Computed values

* amorphous InGaZnO4 generated with a cooling rate of 3 K/ps, In atom (bonded to 6 O; 3.60 Å from the defect) at an O vacancy (charge 0; the missing O was bonded to 1 In, 1 Ga and 2 Zn; nearest metals Ga at 1.6 Å, Zn at 1.9 Å, Zn at 2.5 Å, In at 2.5 Å and Ga at 3.5 Å): r²SCAN (remark: not checked against measurements; a learned potential made the glass; with the core hole its sign may differ) initial-state In 1s core-level binding energy shift relative to the In average in the defect-free film -0.35 eV, initial-state chemical shift of the In 1s XPS binding energy from the same atom's defect-free value 0.04 eV